Computed values

| Crystal | Symmetry | Case | Functional | Theoretical smallest direct gap [eV] | experimental value |
|---|---|---|---|---|---|
| AgCl | F-43m | +3% uniaxial strain along [110] | HSE06@PBE | 2.703 | unstrained AgCl (Fm-3m): smallest direct gap = 5.15 eV |